Computed values

According to r²SCAN, Ti2BN in Cmcm, #63 has a net magnetic moment of 0.00 μB per atom.
According to r²SCAN+rVV10, CaCu2Si2 in I4/mmm has a net magnetic moment of 0.00 μB per atom.
At the HSE06 level, CdGeSiO5 in C2/c, #15 shows a net magnetic moment of 0.00 μB per atom.
At the r²SCAN level, SrGaSn in P3m1, #156 shows a net magnetic moment of 0.00 μB per atom.
At the r²SCAN+rVV10 level, BaAu2Sb2 in P21/m, #11 shows a net magnetic moment of 0.00 μB per atom.
According to r²SCAN, MgNiSn in F-43m, #216 has a net magnetic moment of 0.00 μB per atom.
At the GGA-PBE level, YNb3O6 in P-62m, #189 shows a net magnetic moment of 0.00 μB per atom.
At the GGA-PBEsol level, Rb2CdIn4As in P4/nmm shows a net magnetic moment of 0.00 μB per atom.
At the GGA-PBE level, Pt2In6Te in I4/mmm shows a net magnetic moment of 0.00 μB per atom.
According to r²SCAN+rVV10, KNiC2 in P4/mmm has a net magnetic moment of 0.00 μB per atom.
At the r²SCAN level, Ti3AlB4 in P-6m2 shows a net magnetic moment of 0.00 μB per atom.
At the r²SCAN+rVV10 level, ScGe2As3S in P3m1, #156 shows a net magnetic moment of 0.00 μB per atom.